Calculated properties

We ran r2SCAN on bcc Mo symmetric tilt Σ9 (221)/[1-10] GB with Bi solute (substituting for Mo 2.7 Å from the boundary plane, one solute atom per 0.89 nm²) (remark: this method missed its lab check) and found that its segregation energy from a substitutional site in bulk Mo (negative if bound) is -0.72 eV.